1. Ti3W (space group P21/m): r²SCAN, from the Fermi surface average plasma frequency 3.90 eV
2. MoAlSi (space group P3212): r²SCAN, from the Fermi surface average plasma frequency 2.98 eV
3. C15 NaPt2: r²SCAN, from the Fermi surface average plasma frequency 5.59 eV
4. ErNi2Ge2 (space group I4/mmm, #139): r²SCAN, from the Fermi surface average plasma frequency 4.99 eV
5. SnTaS2 (space group P6_3/mmc, #194): r²SCAN, from the Fermi surface average plasma frequency 4.34 eV
6. YNi2Ga2 (space group P4/nmm, #129): r²SCAN+rVV10, from the Fermi surface average plasma frequency 4.68 eV
7. Ta2AlC MAX phase (space group P6_3/mmc, #194): r²SCAN, from the Fermi surface average plasma frequency 5.07 eV
8. BiPtSe (space group P213): r²SCAN+rVV10, from the Fermi surface average plasma frequency 3.46 eV